{"compound": "Sn2SiS4", "space_group": "P21/c", "method": "DFT (LDA)", "remark": "doubtful", "electron band mass [m_0]": 0.85}
{"compound": "ZrTaNb4N6", "space_group": "C2/m", "method": "PET-OMat-S (machine-learned potential)", "volume [A^3/atom]": 11}
{"compound": "LaGdO2S", "space_group": "P3m1", "system": "+3% [11-20] uniaxial strain, lateral dimensions fixed", "method": "MACE-MPA-0 (machine-learned potential)", "total energy per atom referenced to zero strain [meV atom⁻¹]": 8.238, "uniaxial normal stress (compression negative) [GPa]": 4.588}
{"compound": "Hf3Ni2Si3", "space_group": "Cmcm", "system": "+0.8% biaxial strain in the (010) plane", "method": "DFT (r2SCAN)", "N(E) within ~0.4 eV of EF [states/eV per atom]": 0.477, "total energy per atom referenced to zero strain [meV atom⁻¹]": 1.670, "average in-plane stress (tensile positive) [GPa]": 2.268}
{"compound": "Li2FeP2Se6", "space_group": "P312", "method": "DFT-PBEsol", "volume [A^3/atom]": 21}
{"compound": "AuCoAs2", "space_group": "P-3m1", "system": "(10-10) plane strained biaxially by +3%", "method": "LAK", "N(E) within ~0.2 eV of EF [states/eV per atom]": 0.669, "Fermi-surface average of vF [10⁵ m/s]": 3.407, "average in-plane stress (tensile positive) [GPa]": 3.094}
{"compound": "CoPdNi", "space_group": "P3m1", "system": "(11-20) plane strained biaxially by -3%", "method": "EAM (force field)", "total energy per atom referenced to zero strain [meV atom⁻¹]": 19.04, "average in-plane stress (tensile positive) [GPa]": -8.151}
{"compound": "Ni3PtSeTe3", "space_group": "P3m1", "method": "DFT-PBEsol", "remark": "doubtful", "N(E) within ~0.2 eV of EF [states/eV per atom]": 0.543}